| Crystal | Symmetry | Theory | Formation energy per atom [eV/atom] |
|---|---|---|---|
| In2Ga2S3Se | Cm | rVV10 | -0.62 |
| HfGe | Fm-3m, No. 225 | PBEsol+SOC | -0.65 |